Computed values

SevenNet-l3i5 (machine-learned potential) run on Ca5NbO6 in C2/m finished: lowest optical phonon at the zone centre (negative if imaginary) = 135.0 cm⁻¹
HSE06 run on AuBiS2 in R-3m, no. 166, (0001) biaxial strain, ε = -1.5% finished: lowest optical phonon at the zone centre (negative if imaginary) = 38.76 cm⁻¹
GGA-PBEsol run on ZrTiPd in P4/nmm, no. 129 finished: lowest optical phonon at the zone centre (negative if imaginary) = 88.08 cm⁻¹
HSE06 run on CaAg3Si2 in Cmmm finished: lowest optical phonon at the zone centre (negative if imaginary) = 51.08 cm⁻¹
PET-OMAD-S (machine-learned potential) run on InGa2AlSb4 in Cm, no. 8 finished: lowest optical phonon at the zone centre (negative if imaginary) = 37.09 cm⁻¹
HSE12s run on LaPt2Al in R-3m finished: lowest optical phonon at the zone centre (negative if imaginary) = 90.47 cm⁻¹
GGA-PBEsol run on pyrochlore-type Sc2Si2O7, (111) biaxial strain, ε = -3% (remark: doubtful: two programs disagree under PBEsol) finished: lowest optical phonon at the zone centre (negative if imaginary) = -63.66 cm⁻¹
SevenNet-l3i5 (machine-learned potential) run on Ga3Al2N2As3 in R3m, no. 160, lattice parameters set to Ga3Al2N2P3 values finished: lowest optical phonon at the zone centre (negative if imaginary) = 30.55 cm⁻¹
r²SCAN+D3(BJ) run on AlSe in R-3m finished: lowest optical phonon at the zone centre (negative if imaginary) = 66.40 cm⁻¹
r²SCAN run on Sc3ZnAl2 in P4/mmm, +3% biaxial strain in the (110) plane, other dimensions held finished: lowest optical phonon at the zone centre (negative if imaginary) = 108.0 cm⁻¹
EAM (force field) run on Ti4WCo3 in P4/mmm, no. 123 finished: lowest optical phonon at the zone centre (negative if imaginary) = 82.18 cm⁻¹
MACE-MPA-0+D3(BJ) (machine-learned potential) run on Hf2TiS6 in P-3m1, -2% biaxial strain in the (0001) plane finished: lowest optical phonon at the zone centre (negative if imaginary) = 20.49 cm⁻¹
r²SCAN run on Ta4Au in I4/m, no. 87, (110) biaxial strain, ε = -1% finished: lowest optical phonon at the zone centre (negative if imaginary) = 100.5 cm⁻¹
HSE06 run on MgYAuGa in F-43m, no. 216 finished: lowest optical phonon at the zone centre (negative if imaginary) = 82.57 cm⁻¹
PBEsol0 run on CuAlCl4 in I-4, no. 82 finished: lowest optical phonon at the zone centre (negative if imaginary) = 55.75 cm⁻¹
PET-MAD-S 1.6+D3(BJ) (machine-learned potential) run on SiAsS in P-1, +1.2% uniaxial strain along [100] finished: lowest optical phonon at the zone centre (negative if imaginary) = 101.7 cm⁻¹
r²SCAN run on LaAgCdSb2 in P3m1, no. 156, pressure: 3 GPa finished: lowest optical phonon at the zone centre (negative if imaginary) = 46.17 cm⁻¹
r²SCAN run on Mg3ZnGe2O8 in P-3m1, no. 164 finished: lowest optical phonon at the zone centre (negative if imaginary) = 121.4 cm⁻¹, mean lattice thermal conductivity at 300 K = 4.017 W/(m K), lattice thermal conductivity across the c axis at 300 K = 3.092 W/(m K), lattice thermal conductivity along the c axis at 300 K = 5.865 W/(m K), mean lattice thermal conductivity at 300 K with a single isotope of each element = 4.104 W/(m K)
bond-order (force field) run on CdZn2Te3 in Cc, no. 9 finished: lowest optical phonon at the zone centre (negative if imaginary) = 53.12 cm⁻¹
GGA-PBEsol run on In4GaSb5 in R3m, no. 160 finished: lowest optical phonon at the zone centre (negative if imaginary) = 25.19 cm⁻¹, mean lattice thermal conductivity at 300 K = 9.292 W/(m K), lattice thermal conductivity across the c axis at 300 K = 9.654 W/(m K), mean lattice thermal conductivity at 300 K with a single isotope of each element = 9.347 W/(m K)
HSE06+D3(BJ) run on TiPt2S2Se4 in P3m1, no. 156 finished: lowest optical phonon at the zone centre (negative if imaginary) = 37.64 cm⁻¹
r²SCAN run on MoTiSiGe3 in C2, no. 5, -2.25% biaxial strain in (010), no Poisson relaxation finished: lowest optical phonon at the zone centre (negative if imaginary) = 134.8 cm⁻¹
r²SCAN run on Hf3TiGe2 in Fmm2, no. 42 finished: lowest optical phonon at the zone centre (negative if imaginary) = 94.66 cm⁻¹
PET-OMat-S (machine-learned potential) run on Ga3AlN3As in P3m1, no. 156, +3.6% [1-100]/[11-20] shear strain finished: lowest optical phonon at the zone centre (negative if imaginary) = 64.02 cm⁻¹